Calculated properties

| crystal | space group | case | functional | remark | result |
|---|---|---|---|---|---|
| Al₄NiCo₂Rh | R3̄m | - | vdW-DF2 | - | density of states within about 0.4 eV of the Fermi level 0.490 states/eV per atom; spin polarisation near the Fermi level 6.09 %; largest spin moment on one atom 0.478 μB |
| B2 AlOs(110) surface | - | 6.4 Å film | EV93 | - | work function 4.38 eV |
| AlCuNiZr | F4̄3m | Fe-on-Cu substitution (Fe_Cu), 1 in 8 | PBEsol | doubtful | net spin moment of the cell 1.02 μB; largest spin moment on one atom 0.744 μB |
| pyrite PtN₂ | - | Cr-on-Pt substitution (Cr_Pt), 1 in 8 | vdW-DF-cx+U | doubtful: the moment doesn't fit the electron count, so bands are partly filled on this k-mesh | net spin moment of the cell 3.176 μB; largest spin moment on one atom 3.041 μB |